When Zr6N (P-31m, trigonal) is calculated with HSE12s, the volume per atom is 21 A^3/atom. We ran r²SCAN on Cu2ScLuO2Te2 (P4mm, tetragonal) and found that its volume per atom is 17 A^3/atom. When Nb2TaS6H3 (Cm, monoclinic) is calculated with rVV10, the volume per atom is 15 A^3/atom. When Ca2H3Cl (P-3m1, trigonal) is calculated with GGA-PBEsol (remark: doubtful: it relaxed to a cell whose proportions differ from the given one's by over 8%), the volume per atom is 13 A^3/atom. When ordered In0.25Ga0.75As0.5Sb0.5 (Amm2, orthorhombic) (at 6 gigapascals) is calculated with r²SCAN, the volume per atom is 25 A^3/atom. When In3Ga2As2Sb3 (R3m) is calculated with HSE, the volume per atom is 30 A^3/atom. When CaGa6 (P4/mmm) is calculated with HSE, the volume per atom is 20 A^3/atom. We ran PET-OMat-S+D3(BJ) (machine-learned potential) on Hg4S2SeTe (Amm2) and found that its volume per atom is 29 A^3/atom. When Au2ScHgSi2 (P-6m2, hexagonal) ((0001)-plane biaxial strain: +3%) is calculated with LDA, the volume per atom is 18 A^3/atom. When PbB2Se2S2 (C2, monoclinic) is calculated with r²SCAN, the volume per atom is 21 A^3/atom. We ran LDA on Pb2PtCaO6 (Cmmm, orthorhombic) (+3% strain applied along the [100] axis) and found that its volume per atom is 14 A^3/atom. We ran GGA-PBEsol on WCaO3 (R-3c, rhombohedral) and found that its volume per atom is 12 A^3/atom. We ran PET-MAD-S 1.6 (machine-learned potential) on TlCs3F4 (R3m, rhombohedral) ((0001)-plane biaxial strain: +2%) and found that its volume per atom is 27 A^3/atom. When AgHg2InSe4 (I-42m) (-3% biaxial strain in the (001) plane) is calculated with r²SCAN, the volume per atom is 28 A^3/atom. We ran r²SCAN on In7P2As2Sb3 (R3m, rhombohedral) (-2.4% strain applied along the [0001] axis) and found that its volume per atom is 30 A^3/atom. We ran PET-OMAD-S (machine-learned potential) on ordered Sr0.5Ca0.5CuGa (P-3m1, trigonal) and found that its volume per atom is 21 A^3/atom. When Ga2ZnCuSr (I-4m2, tetragonal) is calculated with rVV10, the volume per atom is 20 A^3/atom. When Zn2Ni2La4BC (I4/mmm, tetragonal) is calculated with GGA-PBEsol, the volume per atom is 21 A^3/atom. When CdHgSeTe (Pmm2) is calculated with PET-OMAD-S (machine-learned potential), the volume per atom is 31 A^3/atom. We ran MS0 on SrCaCdAsSb (Cmc21) and found that its volume per atom is 30 A^3/atom. When ordered Ga0.4Al0.6As0.6Sb0.4 (Imm2, orthorhombic) is calculated with HSE, the volume per atom is 25 A^3/atom. When ordered Cd0.5Hg0.5S0.5Te0.5 (Cm, monoclinic) is calculated with r²SCAN, the volume per atom is 30 A^3/atom. We ran GGA-PBEsol on Be4Se3O (P-43m, cubic) (-2% strain applied along the [110] axis) and found that its volume per atom is 14 A^3/atom. We ran mBEEF on Ga5N2As3 (Imm2) and found that its volume per atom is 18 A^3/atom.